Computed values

r²SCAN+SOC predicts that CsK2Au3Bi2 (space group R-3m) has a SOC-induced valence-band spin splitting of 0.00 meV, a valence-band spin-splitting strength αv of 0.00 eV Å, a conduction-band spin splitting of 0.00 meV and a conduction-band spin-splitting coefficient α of 0.00 eV Å.
DFT (r2SCAN) predicts that LaMg3Ir2 (space group C2/m) has a density of states at the Fermi level of 0.37 per eV per atom.
r²SCAN+rVV10 gives CsNa2BiCl6 (space group R3) an effective mass of electrons in the (001) plane of 1.0 m_0 and a me*[001] of 2.1 m_0.
r²SCAN+U gives LaCrMoO6 (space group P-31c) a Cr quadrupolar coupling magnitude of 0.100 MHz, a highest Cr NQR frequency of 0.050 MHz, an electric field gradient (EFG) Vzz at molybdenum nuclei of 2.70 ×10²¹ V/m², a Mo-site field-gradient asymmetry parameter of 0.00, a Mo quadrupolar coupling magnitude of 1.44 MHz and a highest Mo NQR frequency of 0.432 MHz.
DFT (r2SCAN) gives ScAu2Al2 (space group I4/mmm) a resistivity × MFP, worst axis of 14.5 ×10⁻¹⁶ Ω m².
DFT (r2SCAN) gives Sr2PdGa3Ge4 (space group P-4m2) an imaginary part of the dielectric constant due to interband transitions at 0.5 eV of 82, an imaginary part of the dielectric constant due to interband transitions at 0.75 eV of 50, an imaginary part of the dielectric constant due to interband transitions at 1 eV of 32, an imaginary part of the dielectric constant due to interband transitions at 1.25 eV of 23, an imaginary part of the dielectric constant due to interband transitions at 1.5 eV of 19 and an imaginary part of the dielectric constant due to interband transitions at 2 eV of 21.
DFT (r2SCAN) gives Cs2TeO2F4 (space group C2/m) a me* at 5° from the (100) plane normal of 0.85 m_0, an effective electron mass in the b direction of 0.97 m_0 and an electron mass 5° off the c-axis of 1.0 m_0.
r²SCAN+rVV10 predicts that C6H5O7PSSn2 (space group P-1) has an average Bader volume per Sn atom of 24.5 Å3, an average Bader volume per H atom of 5.5 Å3, an average Bader volume per C atom of 11.2 Å3, an average Bader volume per P atom of 3.4 Å3, an average Bader volume per O atom of 16.0 Å3 and an average Bader volume per S atom of 5.1 Å3.